When Hf<sub>2</sub>N (space group #141) is calculated with r²SCAN+SOC, the volume per atom is 15.5 Å³ per atom.